WMo3Te8 [Pmm2], uniaxial [001] strain of +1% | rev-vdW-DF2 | strain energy E_s: 0.876 meV atom⁻¹ | tension-positive uniaxial stress: 1.153 GPa
TiVO4 [I-4m2], started as I-4m2 | HSE03 | calculated band gap E_g: 0.00 eV
Fe2OS [R3m] | DFT-PBE | magnetization M: 0.00 Bohr magnetons per atom
TiGe3O8 [Immm], in the unit cell of TiSi3O8 | hybrid DFT (HSE06) | calculated band gap E_g: 3.96 eV
infinite-layer CaCoO2 [P4/mmm], uniaxial [100] strain of +2% | hybrid DFT (HSE06) | calculated band gap E_g: 0.00 eV
Ni2Cu2CdGe [P-6m2] | DFT-PBE | near-Fermi-level density of states (DOS, window half-width ≈ 0.2 eV): 0.516 states/eV per atom
Ba3Sr3Mn2N6 [P-6], under biaxial strain of +4.5% in the (0001) plane, other dimensions fixed | revPBE | near-Fermi-level density of states (DOS, window half-width ≈ 0.4 eV): 0.437 states/eV per atom | spin polarization P close to the Fermi level: 62.80 % | maximum atom-resolved spin moment: 1.227 μ_B
Al2SbCl [R-3m] | PET-OMat-S (machine-learned potential) (remark: without LO-TO splitting) | maximum zone-center phonon frequency (no LO-TO splitting): 230 cm⁻¹
trisodium antimonate (Na3SbO4) [P-43n], under biaxial strain of +1% in the (111) plane | DFT (r2SCAN) | cell length a: 6.205 Å | ρ: 3.543 g/cm³ | ⟨d_NN⟩: 2.057 Å | shortest center-to-vertex distance in the Sb coordination polyhedron: 1.892 Å | longest Sb–neighbour distance in the first coordination sphere: 1.893 Å
MnFeNi6 [P4/mmm], +3.6% biaxial strain in the (110) plane | DFT-PBE | near-Fermi-level density of states (DOS, window half-width ≈ 0.2 eV): 0.671 states/eV per atom | spin polarization P close to the Fermi level: -42.82 % | maximum atom-resolved spin moment: 3.656 μ_B
Cs3K3CoO4 [P63mc] | PBE+U | maximum atom-resolved spin moment: 2.610 μ_B
BaCuZrO4 [I4mm], at 8 gigapascals | DFT-PBEsol | V/N: 12.7 A^3/atom
Cs2TaNbO6 [P4/mmm] | DFT-PBE (remark: doubtful) | hole effective mass (harmonic mean over directions): 0.594 m_e
InB7N8 [Amm2] | PBE0@PBE | calculated E_g^dir: 2.814 eV
In3GaSe4 [Cmmm] | DFT-PBEsol | lowest q = 0 optical phonon frequency ν_opt (minus sign if imaginary): 49.16 cm⁻¹
Al3AsSb2 [P3m1] | HSE06@PBE | calculated band gap E_g: 0.75 eV